Computed values

Mg2MnCl6, point defect S_{Cl} (next to 1 Mg and 2 Mn) in a sheet, on 1 of 18 sublattice sites by r2SCAN+rVV10 (remark: doubtful) => electron affinity 6.22 eV
(010)-oriented ordered Sc0.75Ga0.25N surface [C2/m, No. 12], 7.8-Å-thick slab by optB88-vdW => electron affinity 2.85 eV
(001)-oriented Rb2ZrCl2I4 surface [C2/m, No. 12], 12.8-Å-thick slab by sX-LDA => electron affinity 3.67 eV
(010)-oriented ordered Mg0.5Cd0.25Zn0.25O surface [Cm, No. 8], 5.0-Å-thick slab by r2SCAN+rVV10 => electron affinity 3.57 eV
HgSbTeI [Cm], (010) surface, 4.2 Å film by DFT-LDA => electron affinity 3.73 eV
Ge3O4, slab model of the (010) surface, approximately 12 Å thick, with S on the outermost O sites by hybrid DFT (HSE06) => electron affinity 3.78 eV
AcOH [R-3m], (10-10) surface, 4.8 Å film by DFT (r2SCAN) => electron affinity 1.76 eV
MnS2, Fe substituting for Mn in a sheet, 25% Fe by HSEsol (remark: doubtful: the cells may be in different spin or electronic states, so their differences needn't come from the stated change) => electron affinity 5.63 eV
(11-20)-oriented LiBa2CuP2 surface [P-6m2, No. 187], 10.7-Å-thick slab by hybrid DFT (HSE06) => electron affinity 2.06 eV
(11-20)-oriented LiMgH3 surface [R-3, No. 148], 5.0-Å-thick slab by DFT (r2SCAN) => electron affinity 1.78 eV
ordered In0.5Ga0.5Se [Pmma, No. 51], two-dimensional structure, 2 layers thick by HSE12s => electron affinity 4.03 eV
(100)-oriented Ra2TeF2 surface [I4/mmm, No. 139], 8.9-Å-thick slab by DFT (r2SCAN) => electron affinity 1.52 eV
ScSbSe2Te, sheet by DFT (r2SCAN) (remark: doubtful) => electron affinity 3.80 eV
Mo2SeTe3 [C2/m], sheet, 2 layers by HSE12 => electron affinity 3.92 eV
Li2PdI6 [P-31m, No. 162], two-dimensional structure, 2 layers thick by r2SCAN+D3(BJ) => electron affinity 5.50 eV
(110)-oriented Cs2Hg3Ge2S8 surface [P-1, No. 2], 8.0-Å-thick slab by DFT-LDA => electron affinity 3.77 eV
(101)-oriented Tl2SeI4 surface [I4/mmm, No. 139], 5.9-Å-thick slab by DFT-LDA => electron affinity 4.09 eV
(010)-oriented ordered GeSe0.5Te0.5 surface [Cm, No. 8], 6.1-Å-thick slab by hybrid DFT (HSE06) => electron affinity 4.14 eV
(11-20)-oriented ordered In1.5Al0.5O3 surface [P-6m2, No. 187], 3.4-Å-thick slab by DFT-LDA => electron affinity 5.14 eV
TaS2H [R3m, No. 160], two-dimensional structure, 1L by HSE06+D3 => electron affinity 3.82 eV
MgPbSSe [P-6m2], (11-20) surface, 4.0 Å film by SCAN+rVV10 => electron affinity 3.30 eV
(11-20)-oriented CsLuTe2 surface [P6_3/mmc, No. 194], 11.0-Å-thick slab by optB88-vdW => electron affinity 2.59 eV
(100)-oriented SrS3 surface [Aea2, No. 41], 13.5-Å-thick slab by DFT-LDA => electron affinity 3.61 eV
HgPb2Br4 [C2/m], (001) surface, 7.2 Å film by HSE12s => electron affinity 4.57 eV
(100)-oriented ordered Sr0.5Ca0.5TiO3 surface [I-42m, No. 121], 10.8-Å-thick slab by DFT (PBEsol) => electron affinity 3.71 eV
anatase TiO2 [I41/amd], (101) surface, 3.5 Å film by DFT (PBEsol) => electron affinity 4.72 eV; vs measured: TiO2 (anatase, I41/amd): electron affinity 3.9 eV
YbBr2 [Pnnm], (010) surface, 13.5 Å film by hybrid DFT (HSE06) (remark: 4f levels left out) => electron affinity 2.63 eV
YTaN2O [Pmc21], (010) surface, 10.9 Å film by HISS => electron affinity 2.48 eV
(010)-oriented YSbS3 surface [P2_1/m, No. 11], 8.1-Å-thick slab by HISS => electron affinity 3.68 eV
Sr4BiTe2Br [I4/mmm], (100) surface, 6.6 Å film by AM05 => electron affinity 1.89 eV
(010)-oriented In2AlAs2Sb surface [Cm, No. 8], 6.5-Å-thick slab by hybrid DFT (HSE06) => electron affinity 4.43 eV
(100)-oriented ZnAlNO surface [Pca2_1, No. 29], 13.7-Å-thick slab by hybrid DFT (HSE06) => electron affinity 3.16 eV